Calculated properties

At the LDA level, Sr2AsCl (R-3m) shows an effective mass of electrons of 0.40 m₀.

According to WC, a neutral Al-on-Au antisite (Al_Au) (next to 4 Al, 6 Au, 3 Mg and 1 Sc) in Al2Au4ScMg (R-3m) (32-site supercell) has a density of states within about 0.4 eV of the Fermi energy of 0.374 states/eV per atom.